* CsPbNpCl₆ (cesium lead neptunium chloride) (space group Imma): r2SCAN+U average Cs Bader charge 0.94 e, average Pb Bader charge 1.36 e, average Np Bader charge 2.12 e, average Cl Bader charge -0.74 e